DFT results

compound  system  functional  remark  result
amorphous InGaZnO4  O atom (bonded to 1 In and 3 Zn at 1.95 to 2.08 Å), defect-free, quenched sample 5  HSE06 on r2SCAN geometries  such values missed their lab check; a learned potential made the glass; the sign means little, as η is near 1  ¹⁷O quadrupolar coupling constant C_Q -2.37 MHz
amorphous 1:2:1 indium-gallium-zinc oxide  O atom (bonded to 2 Ga and 1 Zn; 3.67 Å from the defect) at an O vacancy holding one H (charge -1; as H on metal; the missing O was bonded to 1 In, 2 Ga and 1 Zn; nearest metals Ga at 1.8 Å, In at 2.0 Å, In at 2.2 Å, Zn at 2.5 Å and In at 3.2 Å)  DFT-r2SCAN  such values missed their lab check; a learned potential made the glass; the structure isn't a minimum in HSE06; metals trap two of the electrons, and in HSE06 such forms are almost never as stable as charge +1  ¹⁷O quadrupolar coupling constant C_Q 4.65 MHz; EFG tensor asymmetry 0.78
In-Zn-O in the amorphous phase (In:Zn at. ratio 1:3)  O atom (bonded to 1 In and 4 Zn at 1.98 to 2.29 Å), quenched structure 2, no defects  r2SCAN with semicore states  such values missed their lab check; a learned potential made the glass  ¹⁷O quadrupolar coupling constant C_Q -1.64 MHz
In-Zn-O in the amorphous phase (In:Zn at. ratio 1:2)  O atom (bonded to 1 In and 3 Zn; 3.47 Å from the defect) at interstitial H (charge -1; as a hydroxyl; nearest metals Zn at 2.4 Å, Zn at 2.5 Å, In at 2.6 Å, In at 2.6 Å and In at 2.8 Å)  HSE06 on r2SCAN geometries  such values missed their lab check; a learned potential made the glass; it may ionize in a larger cell; metals trap two of the electrons, and in HSE06 such forms are almost never as stable as charge +1; includes a lasting rearrangement of the glass  ¹⁷O quadrupolar coupling constant C_Q -3.12 MHz
amorphous 5:1:6 indium-gallium-zinc oxide  O atom (bonded to 2 In and 2 Zn; to 2 In and 1 Zn without the defect; 3.32 Å from the defect) at an O vacancy (charge +2; the missing O was bonded to 1 In and 3 Zn; nearest metals Zn at 1.8 Å, Zn at 2.4 Å, Zn at 2.5 Å, Zn at 2.9 Å and In at 3.2 Å)  DFT-r2SCAN  such values missed their lab check; a learned potential made the glass  ¹⁷O quadrupolar coupling constant C_Q -2.24 MHz; EFG tensor asymmetry 0.72
amorphous 4:1:1 indium-gallium-zinc oxide  O atom (bonded to 3 In and 1 Ga; 3.53 Å from the defect) at interstitial H (charge -1; as a hydroxyl; nearest metals Zn at 2.5 Å, In at 2.8 Å, In at 2.8 Å, Ga at 3.0 Å and Ga at 3.1 Å)  LAK on r2SCAN geometries  such values missed their lab check; a learned potential made the glass; it may ionize in a larger cell; metals trap two of the electrons, and in HSE06 such forms are almost never as stable as charge +1  ¹⁷O quadrupolar coupling constant C_Q -2.13 MHz
amorphous 2:1:2 indium-gallium-zinc oxide  O atom (bonded to 1 In, 1 Ga and 1 Zn; 2.81 Å from the defect) at an O vacancy holding one H (charge -1; as H on metal; the missing O was bonded to 2 In, 1 Ga and 1 Zn; nearest metals Zn at 1.9 Å, In at 2.0 Å, In at 2.5 Å, Ga at 2.6 Å and Zn at 3.2 Å)  HSE06 on r2SCAN geometries  such values missed their lab check; a learned potential made the glass; metals trap two of the electrons, and in HSE06 such forms are almost never as stable as charge +1  ¹⁷O quadrupolar coupling constant C_Q 5.01 MHz
amorphous 4:2:3 indium-gallium-zinc oxide  O atom (bonded to 3 Ga; 3.73 Å from the defect) at an O vacancy holding two H (charge 0; as two H on metals; the missing O was bonded to 3 In and 1 Zn; nearest metals Zn at 2.1 Å, In at 2.2 Å, In at 2.3 Å, In at 2.5 Å and Zn at 3.1 Å)  DFT-r2SCAN  such values missed their lab check; a learned potential made the glass  ¹⁷O quadrupolar coupling constant C_Q 4.75 MHz; EFG tensor asymmetry 0.34
amorphous In-Ga-Zn oxide (In:Ga:Zn = 2:2:1)  O atom (bonded to 1 In, 1 Ga and 1 Zn at 1.82 to 2.13 Å), defect-free, quenched sample 1  LAK on r2SCAN geometries  such values missed their lab check; a learned potential made the glass  ¹⁷O quadrupolar coupling constant C_Q 4.81 MHz
In-Ga-O in the amorphous phase (In:Ga at. ratio 1:2)  O atom (bonded to 1 In and 2 Ga; 3.94 Å from the defect) at an O vacancy holding one H (charge -1; as H on metal; the missing O was bonded to 1 In and 3 Ga; nearest metals In at 2.0 Å, Ga at 2.1 Å, Ga at 2.2 Å, Ga at 2.4 Å and Ga at 3.2 Å)  HSE06 on r2SCAN geometries  such values missed their lab check; a learned potential made the glass; metals trap two of the electrons, and in HSE06 such forms are almost never as stable as charge +1  ¹⁷O quadrupolar coupling constant C_Q 3.26 MHz
amorphous 2:1:1 indium-gallium-zinc oxide  O atom (bonded to 1 In, 1 Ga and 1 Zn; 2.46 Å from the defect) at an O vacancy holding two H (charge +2; as one H on metal and a hydroxyl; the missing O was bonded to 3 In and 1 Zn; nearest metals Zn at 1.8 Å, In at 2.1 Å, In at 2.4 Å, In at 2.4 Å and Ga at 3.8 Å)  DFT-r2SCAN  such values missed their lab check; a learned potential made the glass  ¹⁷O quadrupolar coupling constant C_Q 5.18 MHz; EFG tensor asymmetry 0.19
amorphous In-Ga oxide (In:Ga = 2:1)  O atom (bonded to 2 In and 1 Ga at 1.86 to 2.29 Å), defect-free, quenched sample 1  LAK on r2SCAN geometries  such values missed their lab check; a learned potential made the glass  ¹⁷O quadrupolar coupling constant C_Q 5.45 MHz
amorphous 2:1:3 indium-gallium-zinc oxide  O atom (bonded to 1 In, 2 Ga and 1 Zn at 1.87 to 2.31 Å), quenched structure 1, no defects  HSE06 on r2SCAN geometries  such values missed their lab check; a learned potential made the glass  ¹⁷O quadrupolar coupling constant C_Q 2.22 MHz
amorphous 3:1:1 indium-gallium-zinc oxide  O atom (bonded to 4 Zn; 2.81 Å from the defect) at an O vacancy holding two H (charge 0; as two H on metals; the missing O was bonded to 1 In and 3 Zn; nearest metals Zn at 1.9 Å, Zn at 2.1 Å, In at 2.1 Å, Zn at 2.8 Å and Zn at 3.3 Å)  LAK on r2SCAN geometries  such values missed their lab check; a learned potential made the glass  ¹⁷O quadrupolar coupling constant C_Q 0.55 MHz
amorphous Ga2O3  O atom (bonded to 3 Ga; 2.86 Å from the defect) at an O vacancy holding one H (charge +1; as H on metal; the missing O was bonded to 3 Ga; nearest metals Ga at 1.7 Å, Ga at 1.9 Å, Ga at 2.1 Å, Ga at 3.3 Å and Ga at 3.4 Å)  HSE06 on r2SCAN geometries  such values missed their lab check; a learned potential made the glass  ¹⁷O quadrupolar coupling constant C_Q 6.65 MHz
amorphous In2O3  O atom (bonded to 4 In at 2.05 to 2.31 Å), quenched structure 3, no defects  HSE06 on r2SCAN geometries  such values missed their lab check; a learned potential made the glass  ¹⁷O quadrupolar coupling constant C_Q 2.50 MHz
In-Zn-O in the amorphous phase (In:Zn at. ratio 2:1)  O atom (bonded to 4 In at 2.15 to 2.22 Å), quenched structure 2, no defects  LAK on r2SCAN geometries  such values missed their lab check; a learned potential made the glass; the sign means little, as η is near 1  ¹⁷O quadrupolar coupling constant C_Q -1.90 MHz
amorphous 1:1:2 indium-gallium-zinc oxide  O atom (bonded to 1 In, 1 Ga and 2 Zn; 3.37 Å from the defect) at interstitial H (charge -1; as a hydroxyl; nearest metals Zn at 2.6 Å, Zn at 2.6 Å, Ga at 2.6 Å, Ga at 2.6 Å and In at 2.9 Å)  LAK on r2SCAN geometries  such values missed their lab check; a learned potential made the glass; metals trap two of the electrons, and in HSE06 such forms are almost never as stable as charge +1; includes a lasting rearrangement of the glass  ¹⁷O quadrupolar coupling constant C_Q -4.50 MHz
amorphous 1:3:2 indium-gallium-zinc oxide  O atom (bonded to 2 Ga and 2 Zn; 2.86 Å from the defect) at an O vacancy (charge 0; the missing O was bonded to 3 Ga; nearest metals Ga at 1.4 Å, Ga at 1.6 Å, Ga at 3.3 Å, Zn at 3.3 Å and Zn at 3.3 Å)  LAK on r2SCAN geometries  such values missed their lab check; a learned potential made the glass  ¹⁷O quadrupolar coupling constant C_Q 2.91 MHz
amorphous In-Ga-Zn oxide (In:Ga:Zn = 1:4:1)  O atom (bonded to 2 In and 2 Ga; 2.35 Å from the defect) at interstitial H (charge -1; as a hydroxyl; nearest metals Ga at 2.4 Å, Ga at 2.4 Å, Ga at 2.5 Å, In at 2.7 Å and In at 2.9 Å)  DFT-r2SCAN  such values missed their lab check; a learned potential made the glass; metals trap two of the electrons, and in HSE06 such forms are almost never as stable as charge +1; includes a lasting rearrangement of the glass  ¹⁷O quadrupolar coupling constant C_Q 1.79 MHz; EFG tensor asymmetry 0.31
amorphous In-Ga-Zn oxide (In:Ga:Zn = 10:1:1)  O atom (bonded to 3 In; 3.42 Å from the defect) at interstitial H (charge +1; as a hydroxyl; nearest metals Ga at 2.4 Å, In at 2.6 Å, In at 2.9 Å, In at 3.1 Å and In at 3.3 Å)  LAK on r2SCAN geometries  such values missed their lab check; a learned potential made the glass; includes a lasting rearrangement of the glass  ¹⁷O quadrupolar coupling constant C_Q 2.08 MHz